Task: estimate the r2SCAN+D3(BJ)-ATM result for Ba2IrPdIn4 (space group Amm2, no. 38).
Answer: calculated electronic band gap 0.00 eV